We ran DFT (PBEsol) on WZrN2 in P-6, no. 174 (biaxially strained by -3% in the (0001) plane) and found that its average volume per atom is 11 Å3/atom. When a two-dimensional crystal of TlI (both in-plane lattice constants changed by +2%) is calculated with DFT (PBE), the electron affinity χ is 2.7 eV. When Sn4CuAu3 in P2/m, no. 10 (biaxially strained by -2.4% in the (010) plane) is calculated with PBE+D3, the mean density of states in a window of roughly ±0.2 eV centred on EF is 0.330 states/eV per atom. When Ni7Co2Fe3 in Pmmm, no. 47 is calculated with EAM (force field), the average volume per atom is 11 Å3/atom.